Computed values

Calculations on the gas-phase reaction Ir(EtCp)(chd) → Ir(CH3)(chd) + cyclo[C(CH2)CHCHCHCH] (chd: 1,3-cyclohexadiene) with ωB97M-V//PBE0-D3(BJ) (remark: this method missed its lab check on main-group barriers; the saddle lies below the separated products; unsure, as CCSD(T) disagrees) yield a single-step activation enthalpy at 298 K of 337.8 kJ/mol. Calculations on the ligand redistribution SiCl4(g) + Al(CH3)3(g) → SiCl3CH3(g) + Al(CH3)2Cl(g) with CCSD(T)//ωB97X-D3(BJ) (remark: not checked against measurements) yield an enthalpy barrier at 298 K with respect to the free reactants on the singlet potential energy surface of 79.4 kJ/mol. With ωB97M-V//ωB97X-D3(BJ), we obtain for the gas-phase abstraction Ir(acac)(CO)2 + Cl → Ir(CH3C(O)CHC(CH2)O)(CO)2 + HCl (acac: acetylacetonate) (remark: this method missed its lab check on activation energies) a ΔH‡ (298 K, doublet path, vs. separated reactants) of -6.0 kJ/mol. Calculations on the gas-phase reaction Ti(OMe)4 + H2S → Ti(OMe)3(SH) + MeOH with ωB97M-V//PBE0-D3(BJ) (remark: not checked against measurements; the saddle lies below the separated products; the barrier from the reactants' complex may be much higher) yield an enthalpy of activation at 298 K (one step, relative to separated reactants) of 31.3 kJ/mol, an activation Gibbs energy ΔG‡ at 298 K and 1 bar for a single step, with separated reactants as the zero of energy of 80 kJ/mol, an activation Gibbs energy ΔG‡ at 500 K and 1 bar for a single step, with separated reactants as the zero of energy of 112 kJ/mol and an activation Gibbs energy ΔG‡ at 700 K and 1 bar for a single step, with separated reactants as the zero of energy of 142 kJ/mol. With ωB97M-V//PBE0-D3(BJ), we obtain for the gas-phase reaction InMe3 + H2O → InMe2(OH) + CH4 (remark: not checked against measurements; the barrier from the reactants' complex may be much higher) an enthalpy of activation at 298 K (one step, relative to separated reactants) of 40.1 kJ/mol, an activation Gibbs energy ΔG‡ at 298 K and 1 bar for a single step, with separated reactants as the zero of energy of 82 kJ/mol, an activation Gibbs energy ΔG‡ at 500 K and 1 bar for a single step, with separated reactants as the zero of energy of 111 kJ/mol and an activation Gibbs energy ΔG‡ at 700 K and 1 bar for a single step, with separated reactants as the zero of energy of 140 kJ/mol. With r²SCAN-D4//ωB97X-D3(BJ), we obtain for the gas-phase addition Ta((CH3)3CN)(N(CH3)2)3 + H2 → TaH((CH3)3CNH)(N(CH3)2)3 (remark: not checked against measurements) an enthalpy barrier at 298 K with respect to the free reactants on the singlet potential energy surface of 99.3 kJ/mol. With CCSD(T)//PBE0-D3(BJ), we obtain for the gas-phase reaction MoCp(allyl)(CO)2 + NH3 → Mo(allyl)(NH2)(CO)2 + CpH (remark: not checked against measurements; the barrier from the reactants' complex may be much higher) an enthalpy of activation at 298 K (one step, relative to separated reactants) of 223.0 kJ/mol. With PBE0-D3(BJ), we obtain for the gas-phase reaction Al(N(CH3)2)2Cl → AlH(N(CH3)2)Cl + CH3NCH2 (remark: the same calculation in ωB97M-V missed its lab check on main-group barriers; the saddle lies below the separated products) a single-step activation enthalpy at 298 K of 168.8 kJ/mol and an entropy change on activation at 298 K and 1 bar, one step of 7 J/(mol K). Calculations on the gas-phase reaction AlMeCl2 + HF → AlMeFCl + HCl with ωB97M(2)//PBE0-D3(BJ) (remark: not checked against measurements; the saddle lies below the separated products; the reactants first form a complex; the barrier from the reactants' complex may be much higher) yield an enthalpy of activation at 298 K (one step, relative to separated reactants) of -33.9 kJ/mol. With PBE0-D3(BJ), we obtain for the gas-phase reaction AlH2Cl → AlCl + H2 (remark: the same calculation in ωB97M-V missed its lab check on main-group barriers) a single-step activation enthalpy at 298 K of 301.6 kJ/mol and an entropy change on activation at 298 K and 1 bar, one step of 12 J/(mol K). With CCSD(T)//PBE0-D3(BJ), we obtain for the gas-phase reaction AlH2(OiPr) → AlH + iPrOH (remark: not checked against measurements) a single-step enthalpy barrier at 298 K of 295.6 kJ/mol. Calculations on the gas-phase reaction Sc(OMe)3 + H2O → Sc(OH)(OMe)2 + MeOH with CCSD(T)//PBE0-D3(BJ) (remark: not checked against measurements; the saddle lies below the separated products; the reactants first form a complex; the barrier from the reactants' complex may be much higher) yield an enthalpy of activation at 298 K (one step, relative to separated reactants) of -73.5 kJ/mol.